Calculated properties

excess boron atom in a-Ta₃₆Si₁₄N₅₀, in one cell, at the highest saddle of the easiest endless path, with nearby atoms N 1.54, N 1.57, Si 2.08, Ta 2.34, Ta 2.34, Ta 2.79 Å away; DFT-r2SCAN (remark: a learned potential made the glass); net Bader charge of the boron atom: 0.57 e; approximate partial volume of B: 1.6 Å^3; Δr_max over all host atoms (found for Si): 0.80 Å